{"formula": "Li2TaNbSe6", "sg": "R3", "xc": "DFT (LDA)", "remark": "doubtful: it includes the strain energy of another functional's geometry", "formation energy referenced to the R3c phases of LiTaSe3 and LiNbSe3 [meV atom⁻¹]": -0.471}